Calculated properties

Compound & Case & Functional & Remark & ΔE$_{pass}$ (molecular Br$_{2}$ reference, E$_{F}$ at Si midgap, negative if exothermic) [eV] & HBr passivation energy E$_{pass}$ with 1/2 H$_{2}$ evolved (E$_{F}$ = E$_{v}$ + E$_{g}$/2 of Si, exothermic if negative) [eV] \\
\hline
Si$_{4}$O$_{5}$N$_{2}$ layer on Si(001) & Si dangling bond (backed by three Si, a model of the Pb1 centre) with added Br near the interface, 1.1 Å from interface 2 on the Si side & HISS & one site in one model; the site was built around H, so may be tight; a lower structure may be missing; not checked against measurements & -0.43 & 0.13 \\